Calculations on NO* → N* + O* on Rh(100) with RPBE//rev-vdW-DF2 (remark: not checked against measurements) yield a reaction energy with each species adsorbed separately of -0.58 eV.
With optB88-vdW//rev-vdW-DF2, we obtain for CNH2(ads) → NH2(ads) + C(ads) on Al-terminated NiAl(100) (remark: not checked against measurements) a reaction energy with each species adsorbed separately of -2.20 eV.
With r2SCAN+rVV10//rev-vdW-DF2, we obtain for HCHO* → HCO* + H* on Mo(110) already carrying 8.9 × 10¹⁴ Cl adatoms/cm² (A = 1.12 nm²) (remark: not checked against measurements; the layer rearranges into a higher form than its reference, and a lower one may exist) a reaction energy with each species adsorbed separately of -0.22 eV.
With RPBE//rev-vdW-DF2, we obtain for IrO(chd)* → Ir(chd)* + O* over the Ir(100) slab (chd: 1,3-cyclohexadiene) (remark: this method puts whole depositions too far uphill) a reaction energy with each species adsorbed separately of -0.66 eV.